crystal	space group	case	functional	cell volume per atom [Å^3/atom]
AlPS₂Te₂	C2	+1.5% (001) biaxial strain	PBE+D3	31
CdLi₃	Fm3̄m	-	PET-OMat-S (machine-learned potential)	18